compound	space group	system	theory	remark	result
ZrAu2Al2	P4/nmm	-	PET-OMat-S (machine-learned potential)	-	elastic constant C44 38.06 GPa; Hill-averaged Poisson ratio 0.395; polycrystalline longitudinal sound velocity 4.023 km s⁻¹; transverse sound velocity vt of the polycrystalline aggregate 1.677 km s⁻¹; Debye temperature (elastic) 213.6 K
Hf2NiSi3	Fmmm	Ge substituting for Si (site 1 of 2), 1 in 18	HSE	-	density of states within about 0.4 eV of the Fermi energy 0.192 states/eV per atom
Sc2Zr2Se3S3	Pm	-	SevenNet-0 (machine-learned potential)	-	volume per atom 23.6 Å³/atom
monoclinic BaTiS₄	No. 15	-	HSE	-	volume per atom 27.9 Å³/atom
orthorhombic ZrPtSi	No. 62	indium atom occupying a silicon lattice site (In_Si), 1 of 8 replaced	r²SCAN	-	a-axis length 6.677 Å; lattice parameter b 3.952 Å; lattice parameter c 7.635 Å; ⟨d⟩ from the doped site to its 9 NNs 2.796 Å; relative change in volume per atom 2.616 %
rhombohedral Mn₃CrFe₃Co₄Si₅	No. 160	-	r²SCAN	doubtful	volume per atom 10.9 Å³/atom
monoclinic Y₂Pt₂In₃	No. 12	(110) slab, film thickness 11.9 Å	r²SCAN	-	density of states within about 0.2 eV of the Fermi energy 0.638 states/eV per atom
monoclinic Mg₄WTe₃O₁₆	No. 5	-	PET-OMat-S+D3(BJ) (machine-learned potential)	-	incompressibility 134 GPa
monoclinic La₂PtSn₂	No. 12	(010) slab, film thickness 9.3 Å	r²SCAN+rVV10	-	density of states within about 0.2 eV of the Fermi energy 0.841 states/eV per atom
tetragonal Hf₄NiAl	No. 124	-	r²SCAN	-	density of states within about 0.4 eV of the Fermi energy 1.118 states/eV per atom
ScSn2Ge	Cmcm	-	HSE	doubtful: it includes the strain energy of another functional's geometry	formation enthalpy -0.26 eV per atom
orthorhombic La₅Ga₂	No. 72	(100) slab, film thickness 7.9 Å	HSE12s	-	density of states within about 0.2 eV of the Fermi energy 1.291 states/eV per atom